Simulation summary

Crystal; Space group; Theory; Bulk modulus [GPa]
ZnFr₄AsP; R3m, No. 160; PBEsol; 14
Y3RhGa3Si2; P-62m; SevenNet-0 (machine-learned potential); 86